DFT results

In experiments on unstrained MgFe2O4 (spinel, Fd-3m), the saturation moment per atom is 0.157 μB (extrapolated to 0 K). At the DFT (PBEsol) level, MgFe2O4 in I41/amd, No. 141 (+2.4% biaxial strain in the (100) plane, other dimensions held) shows a magnetic moment of 0.01 Bohr magnetons per atom. According to DFT (r2SCAN), ordered Pt2Ge0.5Si0.5 in P-6m2, No. 187 has an E_f of -0.32 eV per atom. At the DFT (r2SCAN) level, hcp La in P63/mmc, No. 194 (+3% biaxial strain in the (0001) plane) shows a Fermi velocity averaged over the Fermi surface of 4.431 10⁵ m/s. At the MEAM (force field) level, Ti5Co11 in P4mm, No. 99 shows a cell volume per atom of 12.0 A^3/atom. According to TPSS, ordered Hf0.25Ti0.75C in C2/m, No. 12 has an average DOS within approximately ±0.2 eV of the Fermi level of 0.145 states/eV per atom. At the PET-OMat-S (machine-learned potential) level, NaMnF3 in Pm-3m, No. 221 shows a Hill-averaged shear modulus GH of 23.76 GPa, an isotropic Young's modulus in the Voigt–Reuss–Hill (VRH) scheme of 63.45 GPa, a maximum phonon frequency at Γ (simulation cell) of 530.0 1/cm, a Hill-averaged Poisson ratio of 0.335, a longitudinal wave velocity of the polycrystalline aggregate of 5.636 km/s and a polycrystalline shear wave velocity of 2.807 km/s. At the optB88-vdW level, SnSSe in R3m, No. 160 shows an average DOS within approximately ±0.2 eV of the Fermi level of 0.409 states/eV per atom, a Fermi velocity averaged over the Fermi surface of 5.441 10⁵ m/s, an elastic stiffness constant C11 of 84.72 GPa, an elastic stiffness constant C12 of 37.29 GPa, an elastic stiffness constant C13 of 31.13 GPa and an elastic stiffness constant C33 of 73.35 GPa. When NiSi2 (Fm-3m) is measured, a = 5.4 Å (C1) and the density is 4.859 g/cm³ (C1, X-ray). According to DFT (PBEsol), CaF2-type NiSi2 has an a of 5.389 Å, a mass per unit volume of 4.874 g cm⁻³, a mean nearest-neighbour distance of 2.334 Å, a minimum first-shell distance around Si of 2.334 Å and a longest center-to-vertex distance in the Si coordination polyhedron of 2.334 Å.